DFT results

Crystal & Space group & Case & Method & Remark & ²⁹Si isotropic hf coupling (A$_{xx}$ + A$_{yy}$ + A$_{zz}$)/3 [MHz] & Anisotropic ²⁹Si hyperfine constant b (A∥ = a + 2b) [MHz] \\
\hline
4H-SiC & P6$_{3}$mc & oxygen–fluorine complex (O$_{\mathrm{C}}$–F$_{\mathrm{i}}$), 4H polytype, charge 0, spin 1/2, on the quasi-cubic site of C, about Cs symmetry, nucleus: Si with 3 C at 1.84 to 1.85 Å and 1 F at 1.98 Å, with the most spin & DD-PBE0 on HSE06 geometries & the isotropic part lacks core polarization & -71.0 & -42.6 \\
Si & - & antimony–nitrogen complex (Sb$_{\mathrm{Si}}$–N$_{\mathrm{i}}$), charge +1, spin 1/2, about Cs symmetry, nucleus: Si with 4 Si at 2.36 to 2.37 Å, 9.54 Å from the atom with the most spin & PBEsol on HSE06 geometries & sensitive to the k-mesh; the isotropic part lacks core polarization & -8.44 & -1.21 \\
beta-Si3N4 & P63/m & As on Si's site, charge 0, spin 1/2, about Cs symmetry, nucleus: Si with 4 N at 1.72 to 1.74 Å, 5.87 Å from the atom with the most spin, mean of 2 alike & HSE06 & this charge is never the stable one; the isotropic part lacks core polarization & -10.4 & -0.66 \\
alpha-quartz SiO$_{2}$ & P3$_{2}$21 & iridium in an interstitial position (Ir$_{\mathrm{i}}$), charge +1, spin 1, about C2 symmetry, nucleus: Si with 4 O at 1.59 to 1.67 Å, 2.87 Å from the atom with the most spin, mean of 2 alike & PBEsol on HSE06 geometries & the isotropic part lacks core polarization & 1.57 & -0.45 \\
Si$_{2}$N$_{2}$O & Cmc2$_{1}$ & titanium atom occupying a silicon lattice site (Ti$_{\mathrm{Si}}$), charge -1, spin 1/2, about C1 symmetry, nucleus: Si with 1 O at 1.64 Å and 3 N at 1.67 to 1.75 Å, 2.99 Å from the atom with the most spin & HSE06 & the isotropic part lacks core polarization & -19.5 & -0.96 \\